Calculated properties

Hf5N4 (I4/m), (100) surface, 10.6 Å film; DFT-PBEsol; surface energy γ: 2.3 J m-2
(11-20)-oriented HgGa4P4Se surface (#160), 5.8-Å-thick slab; hybrid DFT (HSE06); calculated lowest direct band-gap energy E_dir: 1.452 eV
wurtz-stannite Ag2CdGeS4, substitutional Ga impurity at the Ag site (Ga_Ag), site fraction 1/8; BEEF-vdW (remark: doubtful: it includes the strain energy of another functional's geometry); substitutional energy: 0.2 eV
(100)-oriented HfTaC2 surface (#129), 8.0-Å-thick slab; DFT-PBEsol; surface energy γ: 3.7 J m-2
TaTiRu2 (P4/mmm); DFT (r2SCAN); density: 11.82 g/cm³; mean nearest-neighbour distance: 2.699 Å; average distance between Ti and its 8 nearest neighbours: 2.699 Å; average distance between Ta and its 8 nearest neighbours: 2.699 Å
CoNi3Au2Cu2N2 (#69); DFT-PBEsol; V/N: 11 Å^3/atom
Ni6CuIn5 (#187), substitutional Ga impurity at the In site (Ga_In) (site 2 of 4), site fraction 1/15; DFT (r2SCAN); mean density of states in a window of roughly ±0.4 eV centred on E_F: 0.515 states/eV per atom
LuMn6Sn6 (#191), substitutional Pb impurity at the Sn site (Pb_Sn) (site 2 of 3), site fraction 1/18; DFT-PBEsol; mean density of states in a window of roughly ±0.4 eV centred on E_F: 0.585 states/eV per atom; spin polarisation near the Fermi level: -9.91 %; net spin magnetization integrated over the cell: 37.33 Bohr magnetons; largest on-site spin moment: 2.276 Bohr magnetons